## cyclohexasulfur (sulfur)
HSE06+D3 results
calculated energy gap: 3.43 eV
lab value: S (Fddd): band gap 2.65 eV (298 K)

## Mn2Rh3Sb (P-3m1)
mBEEF results
remark: doubtful: it includes the strain energy of another functional's geometry
formation energy per atom: -0.56 eV/atom

## Ba5AgZn4 (P4/mmm)
HSE06 results
bulk modulus B: 20 GPa

## CsCl-type iron monoaluminide, [001], [110] shear strain component = +4.5%
LDA results
magnetic moment per atom: 0.29 μB/atom

## Ga$_{2}$BPAs$_{2}$ (Imm2, No. 44)
PBEsol results
calculated energy gap: 0.25 eV

## LaNiO6I (P312)
PBEsol results
magnetic moment per atom: 0.22 μB/atom

## Mn3Sn (P63/mmc), +3.6% shear strain between [0001] and [1-100]
HSE06 results
magnetic moment per atom: 2.64 μB/atom

## osmium tetrachloride (Cmmm, No. 65), biaxially strained by -1% in the (001) plane
r2SCAN+D3(BJ) results
atomic volume: 23.1 Å^3/atom

## Mn2SeTe (P3m1), on the lattice of Cd2SeTe
r2SCAN+rVV10 results
maximum spin magnetic moment on a single atom: 4.663 Bohr magnetons

## Ni$_{3}$Fe$_{2}$Mn$_{2}$ (R3m, No. 160)
PET-OMat-S (machine-learned potential) results
frequency of the lowest Γ-point optical mode (negative values denote imaginary frequencies): 68.51 1/cm

## CsMg2Zn2As3 (Pmmm)
PBEsol results
atomic volume: 24.4 Å^3/atom

## Cd3HgS4 (Amm2), +0.75% biaxial strain in the (010) plane
mBJ results
E$_{onset}$ (α = 10 μm⁻¹): 3.090 eV
reflectivity R(λ = 589 nm): 17.44 %
n(589 nm): 2.433
absorption index k at 589 nm: 0.042
n(193 nm): 2.173
absorption index k at 193 nm: 1.138